Calculated properties

* GeS, 2D sheet: DFT-PBE electron affinity (EA) 3.20 eV
* Cl₂P₂TiZr, 2D form: DFT-r2SCAN (remark: doubtful) electron affinity (EA) 5.67 eV
* Hf$_{2}$ZrS$_{4}$Se$_{2}$, 2D sheet, uniaxial strain ε$_{xx}$ = +1.6%, x ∥ shortest lattice vector: DFT-PBE electron affinity (EA) 5.11 eV
* PbO, sheet, +2% uniaxial strain along a shortest lattice vector: LAK (remark: doubtful: the cell isn't fully relaxed) electron affinity (EA) 1.79 eV
* ZnAl$_{2}$O$_{4}$, 2D sheet: DFT-PBEsol electron affinity (EA) 3.02 eV
* ordered In$_{0.5}$Ga$_{0.5}$S, 2D sheet, +3% in-plane uniaxial strain perpendicular to the shortest lattice vector, other dimensions fixed: PBE0@PBE (remark: doubtful) electron affinity (EA) 3.78 eV
* ZrPtS$_{4}$, 2D sheet, uniaxial strain of -2% in the sheet plane, transverse to the shortest primitive vector: HSE06@PBE electron affinity (EA) 4.86 eV
* W$_{2}$MoTe$_{2}$SSe$_{3}$, 2D sheet, biaxially strained in plane by +1.5%: DFT-PBE (remark: doubtful) electron affinity (EA) 3.79 eV
* ordered GaSe$_{0.5}$S$_{0.5}$, 2D sheet, biaxially strained in plane by -1%: DFT-PBE (remark: doubtful) electron affinity (EA) 3.93 eV
* Sb$_{2}$Te$_{3}$, 2D sheet: DFT-PBE electron affinity (EA) 4.36 eV
* GaSe, 2D sheet, biaxially strained in plane by +1.5%: DFT-r2SCAN electron affinity (EA) 3.88 eV
* SnPtS4, sheet: rSCAN electron affinity (EA) 5.06 eV
* HfTiS$_{2}$Se$_{2}$, 2D sheet, biaxially strained in plane by -1.6%: revTPSS electron affinity (EA) 5.46 eV
* Bi$_{3}$AsSe$_{6}$, 2D sheet, uniaxial strain ε$_{xx}$ = +1.2%, x ∥ shortest lattice vector: PBE0@PBE (remark: doubtful) electron affinity (EA) 4.80 eV
* InI, 2D sheet, uniaxial strain of +1% in the sheet plane, transverse to the shortest primitive vector: DFT-HSE06 electron affinity (EA) 2.53 eV
* In$_{3}$Se$_{2}$S, 2D sheet, biaxially strained in plane by +1.5%: DFT-r2SCAN (remark: doubtful) electron affinity (EA) 4.54 eV